DFT results

When the point defect V_Zr in ZrSi2 (space group Cmcm) is calculated with PBEsol + dilute-defect thermodynamics with r2SCAN vibrations (remark: the same calculation in r2SCAN missed its lab check on diffusion in compounds), the log10 of the equilibrium defect concentration per lattice site at 400 °C in the stoichiometric crystal is -9.5, the lg cd at thermal equilibrium, 400 °C, +0.2 at.% Si off stoichiometry, cd per lattice site is -3.1 and the lg cd at thermal equilibrium, 400 °C, +0.2 at.% Zr off stoichiometry, cd per lattice site is -23.3. We ran r2SCAN + dilute-defect thermodynamics with r2SCAN vibrations on Ti_Si antisite paired with an Si interstitial in TiSi2 (space group Cmcm) (lowest-energy structure identified) (remark: not checked against measurements) and found that its log10 of the equilibrium defect concentration per lattice site at 400 °C in the stoichiometric crystal is -39.3, its lg cd at thermal equilibrium, 400 °C, +0.2 at.% Si off stoichiometry, cd per lattice site is -43.6 and its lg cd at thermal equilibrium, 400 °C, +0.2 at.% Ti off stoichiometry, cd per lattice site is -30.9. When Mo vacancy in Al8Mo3 (space group C2/m) (site of multiplicity 4 and symmetry m, cell with β = 101°) is calculated with PBEsol + dilute-defect thermodynamics with r2SCAN vibrations (remark: the same calculation in r2SCAN missed its lab check on diffusion in compounds), the log10 of the equilibrium defect concentration per lattice site at 400 °C in the stoichiometric crystal is -14.4, the lg cd at thermal equilibrium, 400 °C, +0.2 at.% Al off stoichiometry, cd per lattice site is -7.3 and the lg cd at thermal equilibrium, 400 °C, +0.2 at.% Mo off stoichiometry, cd per lattice site is -21.2. We ran r2SCAN + dilute-defect thermodynamics with r2SCAN vibrations on the point defect V_Al in Al3Pt2 (space group P-3m1) (crystallographic orbit of multiplicity 2, site-symmetry group 3m.) (remark: this method missed its lab check on diffusion in compounds) and found that its log10 of the equilibrium defect concentration per lattice site at 400 °C in the stoichiometric crystal is -16.4, its lg cd at thermal equilibrium, 400 °C, +0.2 at.% Al off stoichiometry, cd per lattice site is -20.7 and its lg cd at thermal equilibrium, 400 °C, +0.2 at.% Pt off stoichiometry, cd per lattice site is -10.9. When the point defect Cu_i in Cu (space group Fm-3m) (near-⟨100⟩ Cu-Cu split interstitial on the Cu site) is calculated with r2SCAN + dilute-defect thermodynamics with r2SCAN vibrations (remark: not checked against measurements), the log10 of the equilibrium defect site fraction at 400 °C (per lattice site) is -20.2. When the point defect V_Si in Mo3Si (space group Pm-3n) is calculated with PBEsol + dilute-defect thermodynamics with r2SCAN vibrations (remark: the same calculation in r2SCAN missed its lab check on diffusion in compounds), the log10 of the equilibrium defect concentration per lattice site at 400 °C in the stoichiometric crystal is -22.0, the lg cd at thermal equilibrium, 400 °C, +0.2 at.% Mo off stoichiometry, cd per lattice site is -15.1 and the lg cd at thermal equilibrium, 400 °C, +0.2 at.% Si off stoichiometry, cd per lattice site is -28.9. We ran r2SCAN + dilute-defect thermodynamics with r2SCAN vibrations on the point defect Ti_Si in Ti5Si3 (space group P6_3/mcm) (remark: not checked against measurements; uses lower magnetic states in which it wasn't relaxed) and found that its log10 of the equilibrium defect concentration per lattice site at 400 °C in the stoichiometric crystal is -11.9, its lg cd at thermal equilibrium, 400 °C, +0.2 at.% Si off stoichiometry, cd per lattice site is -26.6 and its lg cd at thermal equilibrium, 400 °C, +0.2 at.% Ti off stoichiometry, cd per lattice site is -2.7. We ran r2SCAN + dilute-defect thermodynamics with r2SCAN vibrations on the point defect Al_Ni in Al3Ni2 (space group P-3m1) (remark: not checked against measurements) and found that its log10 of the equilibrium defect concentration per lattice site at 400 °C in the stoichiometric crystal is -4.6, its lg cd at thermal equilibrium, 400 °C, +0.2 at.% Al off stoichiometry, cd per lattice site is -2.7 and its lg cd at thermal equilibrium, 400 °C, +0.2 at.% Ni off stoichiometry, cd per lattice site is -7.5. When Os on Al's site in OsAl (space group Pm-3m) is calculated with PBEsol + dilute-defect thermodynamics with r2SCAN vibrations (remark: not checked against measurements; uses lower magnetic states in which it wasn't relaxed), the log10 of the equilibrium defect concentration per lattice site at 400 °C in the stoichiometric crystal is -7.2, the lg cd at thermal equilibrium, 400 °C, +0.2 at.% Al off stoichiometry, cd per lattice site is -11.8 and the lg cd at thermal equilibrium, 400 °C, +0.2 at.% Os off stoichiometry, cd per lattice site is -2.7. We ran r2SCAN + dilute-defect thermodynamics with r2SCAN vibrations on the point defect V_Sc in ScSi (space group Cmcm) (remark: this method missed its lab check on diffusion in compounds) and found that its log10 of the equilibrium defect concentration per lattice site at 400 °C in the stoichiometric crystal is -15.2, its lg cd at thermal equilibrium, 400 °C, +0.2 at.% Sc off stoichiometry, cd per lattice site is -28.0 and its lg cd at thermal equilibrium, 400 °C, +0.2 at.% Si off stoichiometry, cd per lattice site is -6.4. We ran r2SCAN + dilute-defect thermodynamics with r2SCAN vibrations on the point defect Lu_i in LuAl2 (space group Fd-3m) (non-split, open-site interstitial, lowest E_f of those found) (remark: not checked against measurements) and found that its log10 of the equilibrium defect concentration per lattice site at 400 °C in the stoichiometric crystal is -43.7, its lg cd at thermal equilibrium, 400 °C, +0.2 at.% Al off stoichiometry, cd per lattice site is -49.7 and its lg cd at thermal equilibrium, 400 °C, +0.2 at.% Lu off stoichiometry, cd per lattice site is -37.7. When the point defect Si_Ta in Ta2Si (space group I4/mcm) is calculated with RPBE + dilute-defect thermodynamics with r2SCAN vibrations (remark: not checked against measurements), the log10 of the equilibrium defect concentration per lattice site at 400 °C in the stoichiometric crystal is -16.8, the lg cd at thermal equilibrium, 400 °C, +0.2 at.% Si off stoichiometry, cd per lattice site is -2.7 and the lg cd at thermal equilibrium, 400 °C, +0.2 at.% Ta off stoichiometry, cd per lattice site is -36.6. When Sc_Al antisite paired with an Al interstitial in AlSc (space group Pm-3m) (lowest-energy structure identified) is calculated with r2SCAN + dilute-defect thermodynamics with r2SCAN vibrations (remark: not checked against measurements), the log10 of the equilibrium defect concentration per lattice site at 400 °C in the stoichiometric crystal is -24.9, the lg cd at thermal equilibrium, 400 °C, +0.2 at.% Al off stoichiometry, cd per lattice site is -26.8 and the lg cd at thermal equilibrium, 400 °C, +0.2 at.% Sc off stoichiometry, cd per lattice site is -23.2. We ran RPBE + dilute-defect thermodynamics with r2SCAN vibrations on Al on Zr's site in ZrAl (space group Cmcm) (remark: not checked against measurements) and found that its log10 of the equilibrium defect concentration per lattice site at 400 °C in the stoichiometric crystal is -8.8, its lg cd at thermal equilibrium, 400 °C, +0.2 at.% Al off stoichiometry, cd per lattice site is -2.7 and its lg cd at thermal equilibrium, 400 °C, +0.2 at.% Zr off stoichiometry, cd per lattice site is -14.9. When the point defect V_Ti in TiAl3 (space group I4/mmm) (TiAl3 prototype, Pearson symbol tI8) is calculated with RPBE + dilute-defect thermodynamics with r2SCAN vibrations (remark: the same calculation in r2SCAN missed its lab check on diffusion in compounds), the log10 of the equilibrium defect concentration per lattice site at 400 °C in the stoichiometric crystal is -9.6, the lg cd at thermal equilibrium, 400 °C, +0.2 at.% Al off stoichiometry, cd per lattice site is -4.9 and the lg cd at thermal equilibrium, 400 °C, +0.2 at.% Ti off stoichiometry, cd per lattice site is -14.2. We ran r2SCAN + dilute-defect thermodynamics with r2SCAN vibrations on the point defect Ti_Al in TiAl2 (space group Cmmm) (4-fold m2m site, setting with a < b) (remark: not checked against measurements; uses lower magnetic states in which it wasn't relaxed) and found that its log10 of the equilibrium defect concentration per lattice site at 400 °C in the stoichiometric crystal is -10.6, its lg cd at thermal equilibrium, 400 °C, +0.2 at.% Al off stoichiometry, cd per lattice site is -16.4 and its lg cd at thermal equilibrium, 400 °C, +0.2 at.% Ti off stoichiometry, cd per lattice site is -4.8. We ran RPBE + dilute-defect thermodynamics with r2SCAN vibrations on the point defect Al_V in VAl3 (space group I4/mmm) (TiAl3 prototype, Pearson symbol tI8) (remark: not checked against measurements) and found that its log10 of the equilibrium defect concentration per lattice site at 400 °C in the stoichiometric crystal is -12.3, its lg cd at thermal equilibrium, 400 °C, +0.2 at.% Al off stoichiometry, cd per lattice site is -4.8 and its lg cd at thermal equilibrium, 400 °C, +0.2 at.% V off stoichiometry, cd per lattice site is -18.0. When the point defect Pt_i in Al2Pt (space group Fm-3m) (non-split, open-site interstitial, lowest E_f of those found) is calculated with RPBE + dilute-defect thermodynamics with r2SCAN vibrations (remark: not checked against measurements), the log10 of the equilibrium defect concentration per lattice site at 400 °C in the stoichiometric crystal is -5.2, the lg cd at thermal equilibrium, 400 °C, +0.2 at.% Al off stoichiometry, cd per lattice site is -9.7 and the lg cd at thermal equilibrium, 400 °C, +0.2 at.% Pt off stoichiometry, cd per lattice site is -2.5. When Al_Ni antisite paired with an Ni interstitial in Al3Ni5 (space group Cmmm) (most stable such configuration identified, in the a < b setting) is calculated with PBEsol + dilute-defect thermodynamics with r2SCAN vibrations (remark: not checked against measurements), the log10 of the equilibrium defect concentration per lattice site at 400 °C in the stoichiometric crystal is -26.6, the lg cd at thermal equilibrium, 400 °C, +0.2 at.% Al off stoichiometry, cd per lattice site is -25.8 and the lg cd at thermal equilibrium, 400 °C, +0.2 at.% Ni off stoichiometry, cd per lattice site is -27.4. We ran RPBE + dilute-defect thermodynamics with r2SCAN vibrations on Hf_Si antisite paired with an Si interstitial in Hf2Si (space group I4/mcm) (lowest-energy structure identified) (remark: not checked against measurements) and found that its log10 of the equilibrium defect concentration per lattice site at 400 °C in the stoichiometric crystal is -49.7, its lg cd at thermal equilibrium, 400 °C, +0.2 at.% Hf off stoichiometry, cd per lattice site is -42.4 and its lg cd at thermal equilibrium, 400 °C, +0.2 at.% Si off stoichiometry, cd per lattice site is -54.6. When the point defect Si_Pd in PdSi (space group Pnma) is calculated with PBEsol + dilute-defect thermodynamics with r2SCAN vibrations (remark: not checked against measurements), the log10 of the equilibrium defect concentration per lattice site at 400 °C in the stoichiometric crystal is -11.0, the lg cd at thermal equilibrium, 400 °C, +0.2 at.% Pd off stoichiometry, cd per lattice site is -19.7 and the lg cd at thermal equilibrium, 400 °C, +0.2 at.% Si off stoichiometry, cd per lattice site is -2.7. We ran PBEsol + dilute-defect thermodynamics with r2SCAN vibrations on the point defect V_Mo in AlMo3 (space group Pm-3n) (remark: the same calculation in r2SCAN missed its lab check on diffusion in compounds) and found that its log10 of the equilibrium defect concentration per lattice site at 400 °C in the stoichiometric crystal is -22.8, its lg cd at thermal equilibrium, 400 °C, +0.2 at.% Al off stoichiometry, cd per lattice site is -21.2 and its lg cd at thermal equilibrium, 400 °C, +0.2 at.% Mo off stoichiometry, cd per lattice site is -24.4. We ran PBEsol + dilute-defect thermodynamics with r2SCAN vibrations on interstitial Pd in Pd2Al3 (space group P-3m1) (in an open site, not as a dumbbell, lowest such form found) (remark: not checked against measurements) and found that its log10 of the equilibrium defect concentration per lattice site at 400 °C in the stoichiometric crystal is -3.0, its lg cd at thermal equilibrium, 400 °C, +0.2 at.% Al off stoichiometry, cd per lattice site is -3.6 and its lg cd at thermal equilibrium, 400 °C, +0.2 at.% Pd off stoichiometry, cd per lattice site is -2.4. When Al_Li antisite paired with an Li interstitial in LiAl3 (space group Pm-3m) (lowest-energy structure identified) is calculated with r2SCAN + dilute-defect thermodynamics with r2SCAN vibrations (remark: not checked against measurements), the log10 of the equilibrium defect concentration per lattice site at 400 °C in the stoichiometric crystal is -15.4, the lg cd at thermal equilibrium, 400 °C, +0.2 at.% Al off stoichiometry, cd per lattice site is -15.4 and the lg cd at thermal equilibrium, 400 °C, +0.2 at.% Li off stoichiometry, cd per lattice site is -15.4. When the point defect Al_i in LaAl2 (space group Fd-3m) (non-split, open-site interstitial, lowest E_f of those found) is calculated with PBEsol + dilute-defect thermodynamics with r2SCAN vibrations (remark: not checked against measurements), the log10 of the equilibrium defect concentration per lattice site at 400 °C in the stoichiometric crystal is -23.3, the lg cd at thermal equilibrium, 400 °C, +0.2 at.% Al off stoichiometry, cd per lattice site is -20.5 and the lg cd at thermal equilibrium, 400 °C, +0.2 at.% La off stoichiometry, cd per lattice site is -26.7. We ran PBEsol + dilute-defect thermodynamics with r2SCAN vibrations on Al vacancy in Al3Nb (space group I4/mmm) (site of multiplicity 2 and symmetry 4/mmm, D022 structure) (remark: the same calculation in r2SCAN missed its lab check on diffusion in compounds) and found that its log10 of the equilibrium defect concentration per lattice site at 400 °C in the stoichiometric crystal is -14.6, its lg cd at thermal equilibrium, 400 °C, +0.2 at.% Al off stoichiometry, cd per lattice site is -17.9 and its lg cd at thermal equilibrium, 400 °C, +0.2 at.% Nb off stoichiometry, cd per lattice site is -12.1. We ran r2SCAN + dilute-defect thermodynamics with r2SCAN vibrations on the point defect Al_i in CaAl2 (space group Fd-3m) (aluminum split-interstitial pair on the aluminum sublattice, minimum-energy dumbbell found) (remark: not checked against measurements) and found that its log10 of the equilibrium defect concentration per lattice site at 400 °C in the stoichiometric crystal is -20.6, its lg cd at thermal equilibrium, 400 °C, +0.2 at.% Al off stoichiometry, cd per lattice site is -18.4 and its lg cd at thermal equilibrium, 400 °C, +0.2 at.% Ca off stoichiometry, cd per lattice site is -23.9. When Ti_Si antisite paired with an Si interstitial in TiSi (space group Pnma) (lowest-energy structure identified) is calculated with r2SCAN + dilute-defect thermodynamics with r2SCAN vibrations (remark: not checked against measurements; uses lower magnetic states in which it wasn't relaxed), the log10 of the equilibrium defect concentration per lattice site at 400 °C in the stoichiometric crystal is -41.6, the lg cd at thermal equilibrium, 400 °C, +0.2 at.% Si off stoichiometry, cd per lattice site is -52.8 and the lg cd at thermal equilibrium, 400 °C, +0.2 at.% Ti off stoichiometry, cd per lattice site is -31.1. When interstitial Al in Cu3Al (space group Pmmn) (in an open site, not as a dumbbell, lowest such form found, with the a axis shorter than b) is calculated with RPBE + dilute-defect thermodynamics with r2SCAN vibrations (remark: not checked against measurements), the log10 of the equilibrium defect concentration per lattice site at 400 °C in the stoichiometric crystal is -20.9, the lg cd at thermal equilibrium, 400 °C, +0.2 at.% Al off stoichiometry, cd per lattice site is -20.8 and the lg cd at thermal equilibrium, 400 °C, +0.2 at.% Cu off stoichiometry, cd per lattice site is -21.1. When the point defect Si_i in VSi2 (space group P6_222) (non-split, open-site interstitial, lowest E_f of those found) is calculated with r2SCAN + dilute-defect thermodynamics with r2SCAN vibrations (remark: not checked against measurements), the log10 of the equilibrium defect concentration per lattice site at 400 °C in the stoichiometric crystal is -32.1, the lg cd at thermal equilibrium, 400 °C, +0.2 at.% Si off stoichiometry, cd per lattice site is -26.0 and the lg cd at thermal equilibrium, 400 °C, +0.2 at.% V off stoichiometry, cd per lattice site is -36.1. When interstitial Ta in Al3Ta (space group I4/mmm) (Ta-Al dumbbell on Al's site, oriented about ⟨001⟩, D022 structure) is calculated with RPBE + dilute-defect thermodynamics with r2SCAN vibrations (remark: not checked against measurements), the log10 of the equilibrium defect concentration per lattice site at 400 °C in the stoichiometric crystal is -44.3, the lg cd at thermal equilibrium, 400 °C, +0.2 at.% Al off stoichiometry, cd per lattice site is -49.9 and the lg cd at thermal equilibrium, 400 °C, +0.2 at.% Ta off stoichiometry, cd per lattice site is -40.1. We ran RPBE + dilute-defect thermodynamics with r2SCAN vibrations on the point defect Al_i in ZrAl3 (space group Pm-3m) (non-split, open-site interstitial, lowest E_f of those found) (remark: not checked against measurements) and found that its log10 of the equilibrium defect concentration per lattice site at 400 °C in the stoichiometric crystal is -23.2, its lg cd at thermal equilibrium, 400 °C, +0.2 at.% Al off stoichiometry, cd per lattice site is -22.5 and its lg cd at thermal equilibrium, 400 °C, +0.2 at.% Zr off stoichiometry, cd per lattice site is -23.9.